Task: estimate the r2SCAN meta-GGA result for Sc$_2$Pt$_3$Si$_2$ in #55 (wavelength: 633, thickness: 10).
Answer: lowest principal plasma energy 1.23 eV, 633 nm reflectivity 52 %, Q$_{LSP}$ (−ε′/ε″) at 633 nm 0.00, L* 77, CIELAB red–green component 0.00 and CIELAB b* 5